Calculated properties

According to r2SCAN meta-GGA, RuO2 (P42/mnm) (rutile-type structure, in shear on (110) along [001], other stresses relaxed) (remark: run without spin, though a magnetic state lies lower at the highest stress) has a strain energy at 1.4% shear strain of 0.8 meV/atom, a strain energy at 3.5% shear strain of 4.9 meV/atom, a strain energy at 7% shear strain of 19.6 meV/atom, a strain energy at 10.5% shear strain of 44.0 meV/atom, a strain energy at 14% shear strain of 78.0 meV/atom and a strain energy at 17.5% shear strain of 121.4 meV/atom.